When Sb4TeSe3Cl4 (P3m1) (-0.8% biaxial strain in the (0001) plane) is calculated with r²SCAN+D3(BJ), the energy relative to the unstrained structure is 0.563 meV per atom and the avg. in-plane stress (+ = tension) is -0.391 GPa.